First-principles data

When the (11-20) face of ordered In<sub>0.5</sub>Al<sub>0.5</sub>P<sub>0.5</sub>Sb<sub>0.5</sub> (P3m1) (4.3 Å slab) is calculated with PET-OMat-S (machine-learned potential), the surface energy is 0.3 J m⁻².

When the (010) face of InTe (C2/m) (8.9 Å slab) is calculated with DFT (PBE) (remark: doubtful: it includes the strain energy of another functional's geometry), the surface energy is 0.0 J m⁻².

When the (010) face of YScInN<sub>3</sub> (Imm2) (9.4 Å slab) is calculated with DFT (LDA) (remark: doubtful: it includes the strain energy of another functional's geometry), the surface energy is 1.2 J m⁻².

When the (100) face of alpha-WO<sub>3</sub> (P4/ncc) (5.3 Å slab) is calculated with DFT (PBEsol), the surface energy is 0.9 J m⁻².

When the (001) surface of tetragonal WSi2 (I4/mmm) (15.7 Å film) is calculated with PW91 (remark: doubtful: it includes the strain energy of another functional's geometry), the surface energy is 2.4 J m⁻².

When the (110) surface of HgLi3 (Fm-3m) (9.2 Å film) is calculated with DFT (PBE), the surface energy is 0.6 J m⁻².

When the (010) face of RhPtO<sub>4</sub> (Cmmm) (12.8 Å slab) is calculated with PET-OMat-S (machine-learned potential), the surface energy is 1.0 J m⁻².

We ran MEAM (force field) on the (111) surface of Cu3Ni (Pm-3m) (8.2 Å film) and found that its surface energy is 1.2 J m⁻².

When the (11-20) surface of Cu2ZrWO6 (R-3) (5.2 Å film) is calculated with PET-OMAD-S (machine-learned potential), the surface energy is 0.6 J m⁻².

When the (11-20) face of ordered Cd<sub>0.5</sub>Zn<sub>0.5</sub>S (P3m1) (7.9 Å slab) is calculated with revPBE (remark: doubtful: it includes the strain energy of another functional's geometry), the surface energy is 0.3 J m⁻².

In the lab, TiO2 (rutile, P42/mnm) shows a mean surface energy of 2.2 J/m² (surface enthalpy). When the (001) face of TiO<sub>2</sub> (Pnma) (13.5 Å slab) is calculated with DFT (r2SCAN), the surface energy is 0.8 J m⁻².

We ran PET-OMat-S (machine-learned potential) on the (100) face of Ag<sub>2</sub>NiSn (P4/nmm) (8.3 Å slab) and found that its surface energy is 0.8 J m⁻².

When the (110) surface of CuP2 (P21/c) (3.5 Å film) is calculated with DFT (r2SCAN), the surface energy is 0.8 J m⁻².

When the (111) surface of BaF2 (Fm-3m) is measured, the surface energy is 0.28 J/m² ((111) face, cleavage). When the (111) face of cubic BaF<sub>2</sub> (10.9 Å slab) is calculated with DFT (LDA) (remark: doubtful: it includes the strain energy of another functional's geometry), the surface energy is 0.4 J m⁻².

When the (001) face of CdBiS<sub>2</sub>Cl (Pnma) (18.8 Å slab) is calculated with DFT (PBEsol), the surface energy is 0.5 J m⁻².

When the (001) face of W<sub>2</sub>Ag (Fmmm) (6.9 Å slab) is calculated with EAM (force field), the surface energy is 3.1 J m⁻².

We ran DFT (LDA) on the (10-10) face of Fe<sub>2</sub>Ni (P-3m1) (13.5 Å slab) and found that its surface energy is 2.8 J m⁻².

We ran DFT (PBEsol) on the (100) face of Fe<sub>3</sub>Co<sub>2</sub>Ni (Cmmm) (7.6 Å slab) and found that its surface energy is 2.6 J m⁻².

We ran MACE-MPA-0 (machine-learned potential) on the (010) face of Ga<sub>3</sub>As<sub>2</sub>Sb (Imm2) (18.6 Å slab) and found that its surface energy is 0.6 J m⁻².

When HfC (phase not stated) is measured, the mean surface energy is 1.825 J/m² (1773 K, multiphase equilibrium). When the (001) surface of rock-salt HfC (Fm-3m) (9.2 Å film) is calculated with PET-MAD-S 1.6 (machine-learned potential), the surface energy is 1.8 J m⁻².

When the (11-20) face of CuPt-ordered Ga<sub>0.5</sub>Al<sub>0.5</sub>As (R3m) (10.1 Å slab) is calculated with MACE-MPA-0 (machine-learned potential), the surface energy is 0.6 J m⁻².

When the (10-10) face of wurtzite CuH (9.8 Å slab) is calculated with DFT (PBEsol), the surface energy is 0.6 J m⁻².

We ran DFT (PBEsol) on the (001) surface of CoCu2 (I4/mmm) (16.5 Å film) and found that its surface energy is 1.8 J m⁻².

When the (10-10) face of AuCu<sub>3</sub>Sn<sub>4</sub> (P-3m1) (10.8 Å slab) is calculated with DFT (PBEsol), the surface energy is 0.9 J m⁻².

When the (110) face of thortveitite-type In<sub>2</sub>Ge<sub>2</sub>O<sub>7</sub> (16.0 Å slab) is calculated with DFT (PBE), the surface energy is 0.8 J m⁻².

When the (11-20) face of GeSiCSn (P3m1) (5.6 Å slab) is calculated with PBE+D3(BJ) (remark: doubtful: it includes the strain energy of another functional's geometry), the surface energy is 1.2 J m⁻².

In the lab, SiO2 (amorphous) shows a mean surface energy of 0.26 J/m² (siloxane (Si-O-Si) surface). When the (110) face of stishovite (SiO<sub>2</sub>) (12.0 Å slab) is calculated with DFT (PBE), the surface energy is 1.0 J m⁻².

When the (010) face of WMo<sub>2</sub>AlN<sub>4</sub> (Cm) (6.2 Å slab) is calculated with DFT (PBE), the surface energy is 1.1 J m⁻².

We ran PBE+D4 on the (10-10) face of α-GaN (5.5 Å slab) (remark: doubtful: it includes the strain energy of another functional's geometry) and found that its surface energy is 2.0 J m⁻².

We ran PBEsol+D3(BJ) on the (110) face of rock-salt ZnO (7.6 Å slab) (remark: doubtful: it includes the strain energy of another functional's geometry) and found that its surface energy is 2.4 J m⁻².

When the (010) face of AgCuSnSe<sub>3</sub> (Cm) (6.2 Å slab) is calculated with DFT (PBEsol), the surface energy is 0.4 J m⁻².

When the (110) face of sinoite (Si<sub>2</sub>N<sub>2</sub>O) (9.4 Å slab) is calculated with DFT (PBE) (remark: doubtful: it includes the strain energy of another functional's geometry), the surface energy is 1.8 J m⁻².